Computed values

crystal	symmetry	method	remark	magnetic moment per atom [μB/atom]
NbOBrF2	Pc	r²SCAN+rVV10	-	0.00
Cu4Ni5O9	C2/m	r²SCAN	-	0.00
Cr2AlB2 MAB phase	-	r²SCAN	-	0.00
Cs4PtCl2	I4/mmm	r²SCAN+rVV10	-	0.00
RbNa3SnO3	P-3	r²SCAN	-	0.00
PbBi2O6	P-31m	DFT-LDA	-	0.00
Cs2CrO3	C2/m	r²SCAN+U	-	0.00
AsI3	R-3	HSE06+D3	-	0.00
LiBeB	P2_1/m	GGA-PBE	-	0.00
Sr2MnOsO6	C2/c	r²SCAN	-	0.10
K2FeBr4	P-1	r²SCAN+U	the magnetic order is undecided	0.00
BeB2ON2	Cmc2_1	r²SCAN	-	0.00
InSbO4	Cmmm	r²SCAN	-	0.00
Ge2SiO6	Fdd2	GGA-PBE	-	0.00
Ce2Mn9Al8	R-3m	r²SCAN	-	0.53
Be7Se4S3	R3	HSEsol	-	0.00
Zr2Fe3Sn	R-3m	GGA-PBE	-	0.71
SrEu2Cl6	Immm	r²SCAN	the magnetic order is undecided	1.56
Cu3MgBr5	P1	r²SCAN+rVV10	-	0.00
EuPt2Si2	P4/nmm	r²SCAN	-	0.00
C8H10O2S2	P1	r²SCAN+D4	-	0.00
Li2HfTeO6	R3	HSE	-	0.00
LiCrTcO4	Cmc2_1	HSE	-	0.00
AlICl2	C2/m	r²SCAN+D4	-	0.00